DFT results

According to r2SCAN meta-GGA, MgAu2Sn (P4/mmm) has a formation enthalpy of -0.26 eV/atom.
According to HSE06 hybrid DFT, CuGaZr₄ (I422, tetragonal) (remark: doubtful: it includes the strain energy of another functional's geometry) has a formation enthalpy of -0.28 eV/atom.
At the HSE06 hybrid DFT level, YHfPt4Zn2 (P-6m2) (remark: doubtful: it includes the strain energy of another functional's geometry) shows a formation enthalpy of -1.06 eV/atom.
At the r2SCAN meta-GGA level, Ba₂GaTe₄ (P2₁/m, monoclinic) shows a formation enthalpy of -1.36 eV/atom.
According to PET-OMAD-S (machine-learned potential), Ag₂CdZr (I4̄m2, tetragonal) has a formation enthalpy of -0.08 eV/atom.
At the HSE06 hybrid DFT level, ordered Cd₀.₆Zn₀.₄S₀.₈Te₀.₂ (R3m, rhombohedral) shows a formation enthalpy of -0.77 eV/atom.
According to r2SCAN meta-GGA, BiLi₆Sb (P4/mmm, tetragonal) ((1+1) SL) has a formation enthalpy of -0.70 eV/atom.
At the r2SCAN meta-GGA level, BiCu2Sn4 (R-3m) shows a formation enthalpy of 0.12 eV/atom.
According to DFT-LDA, Ge2STe2Se (Cm) (remark: doubtful: it includes the strain energy of another functional's geometry) has a formation enthalpy of -0.03 eV/atom.
At the r²SCAN+D3(BJ)-ATM level, ZrHf2O6 (Cm) (remark: doubtful: it includes the strain energy of another functional's geometry) shows a formation enthalpy of -3.64 eV/atom.
At the PBEsol+D3(BJ) level, Cd₃S₂Te (Cmc2₁, orthorhombic) (remark: doubtful: it includes the strain energy of another functional's geometry) shows a formation enthalpy of -0.50 eV/atom.
According to mBEEF, ordered AgTe₀.₅S₀.₅ (Cmc2₁, orthorhombic) has a formation enthalpy of -0.07 eV/atom.
According to DFT (PBEsol), GePTe₂Y₄ (P2/m, monoclinic) has a formation enthalpy of -1.45 eV/atom.
At the r2SCAN meta-GGA level, CFNaO₃Sr (P6̄m2, hexagonal) shows a formation enthalpy of -2.51 eV/atom.
According to rev-vdW-DF2, ordered Ba₀.₅Ca₀.₅NiSi (P4mm, tetragonal) has a formation enthalpy of -0.52 eV/atom.
According to SevenNet-0 (machine-learned potential), Mo₃NiRh₂ (P6̄m2, hexagonal) has a formation enthalpy of -0.10 eV/atom.
According to MACE-MPA-0 (machine-learned potential), ordered Mg₀.₅Zn₀.₅Zr (P4mm, tetragonal) has a formation enthalpy of -0.12 eV/atom.
At the HSE06 hybrid DFT level, InIr₂SiSr₂ (P4mm, tetragonal) shows a formation enthalpy of -0.60 eV/atom.
At the PET-MAD-S 1.6 (machine-learned potential) level, Sr2Mg5Ga3 (Amm2) shows a formation enthalpy of -0.28 eV/atom.
At the PET-OMat-S+D3(BJ) (machine-learned potential) level, ordered MgSn₀.₅Ge₀.₅N₂ (Pmn2₁, orthorhombic) shows a formation enthalpy of -0.62 eV/atom.
According to DFT-LDA, B₄Ta₂Ti (Immm, orthorhombic) has a formation enthalpy of -0.97 eV/atom.
According to DFT (PBEsol), AsCdNTh (R3̄m, rhombohedral) has a formation enthalpy of -1.07 eV/atom.
According to r2SCAN meta-GGA, Fe₂GeZn₂ (P3̄m1, trigonal) has a formation enthalpy of 0.08 eV/atom.
At the r2SCAN meta-GGA level, GePt₅ (C2/m, monoclinic) shows a formation enthalpy of -0.13 eV/atom.
According to optB86b-vdW, Ni₂PtY₃ (P4/mmm, tetragonal) (remark: doubtful: it includes the strain energy of another functional's geometry) has a formation enthalpy of -0.68 eV/atom.
At the SevenNet-0+D3(BJ) (machine-learned potential) level, ordered Hg₀.₂₅Mg₀.₇₅Te (Amm2, orthorhombic) shows a formation enthalpy of -0.63 eV/atom.
According to SCAN+rVV10, I₂Pb₂S₂Sn (C2/m, monoclinic) has a formation enthalpy of -0.66 eV/atom.
At the LAK level, SY₂ (P4/nmm, tetragonal) shows a formation enthalpy of -1.48 eV/atom.
When GaP (zincblende, F-43m) is measured, the formation enthalpy is -100.2 kJ/mol (298 K). According to PET-OMat-S (machine-learned potential), NaCl-type GaP has a formation enthalpy of -0.01 eV/atom.
At the PET-OMat-S (machine-learned potential) level, YRuSi (P4/nmm) shows a formation enthalpy of -0.83 eV/atom.
According to MS-PBEl, CN₄Nb₃Ti₂ (P6̄m2, hexagonal) has a formation enthalpy of -0.96 eV/atom.
At the TM level, Ca3GaO (Pm-3m) shows a formation enthalpy of -1.41 eV/atom.